We ran PBEsol on Pb$_{3}$Cd$_{2}$Se$_{5}$ [C2/m, #12] ((001)-plane biaxial strain: +1%) and found that its energy relative to the unstrained cell is 1.564 meV/atom and its mean in-plane stress, positive in tension is 1.042 GPa.
When rock-salt AgCl [Fm-3m] (-0.5% biaxial strain in the (001) plane) is calculated with LDA, the hole mass (harmonic mean over directions) is 0.589 m_e, the energy relative to the unstrained cell is 0.336 meV/atom and the mean in-plane stress, positive in tension is -0.512 GPa.